Calculated properties

Calculations on the reaction O-H* + Ta(NtBu)(NMe2)3 → O-Ta(NtBu)(NMe2)2* + HNMe2 (Ta(NtBu)(NMe2)3 = (tert-butylimido)tris(dimethylamido)tantalum) on a-SiO2 slab with 4.1 surface OH per nm² (1.45 nm² periodic slab, gas held at 10 Pa) with transition-state theory on ωB97M-V//r²SCAN+rVV10 (remark: r2SCAN+rVV10 missed its lab check on sticking probabilities; a lower path may exist; one patch of a glass that a learned potential made; the saddle may be that of another motion; the slab has a lower form) yield an Arrhenius activation energy referenced to the adsorbed state at 250 °C of 0.21 eV, a log10 of the rate constant from the adsorbed state in s⁻¹ at 250 °C of 10.1, a log10(k_−1/s⁻¹) for the reverse step at 250 °C of 3.9 and a log10 of the probability of reaction per gas-surface collision at 250 °C of 0.0.